Calculated properties

When an ultrathin sheet of MnPS₃ (manganese thiophosphate) (C2/m, no. 12) (2 layers thick) is calculated with rev-vdW-DF2 (remark: not the ground state), the cleavage energy is 0.29 J/m2.